Computed values

reaction Ru(EtCp)(dmpd)* → Ru(cyclo[C(CHCH3)CHCHCHCH])(dmpd)* + H* on Ru(10-11), dmpd: 2,4-dimethylpentadienyl by rev-vdW-DF2 (remark: this method puts whole depositions too far uphill; close to its periodic image, so may depend on the cell's size) => reaction energy with each species adsorbed separately -3.06 eV
a-SiO2 with an OH site density of 4.1 sites/nm², reaction O-H* + Ru(EtCp)2 → O-Ru(EtCp)* + EtCpH (Ru(EtCp)2 = bis(ethylcyclopentadienyl)ruthenium) at a full inhibitor layer of butanoic acid (bound by nPrCOOH + OH* → C4H7O2* + H2O; 3.4 per nm²), less one molecule per cell,, 1.45 nm² cell by ωB97M-V//r²SCAN+rVV10 (remark: not checked against measurements; one patch of a glass that a learned potential made; the slab has a lower form) => final-state energy with products adsorbed, relative to reactants at infinite separation 0.51 eV
formation of adsorbed carbon and boron atoms from BC adsorbed on Mo(110) by rev-vdW-DF2 (remark: not checked against measurements) => reaction energy with each species adsorbed separately 0.44 eV
Langmuir–Hinshelwood step cyclo[CH(O)CHCHCHCH](a) + O(a) → cyclo[CCHCH(O)CHCH](a) + OH(a) over Ir(211) by r²SCAN+rVV10//rev-vdW-DF2 (remark: not checked against measurements) => reaction energy with each species adsorbed separately 0.70 eV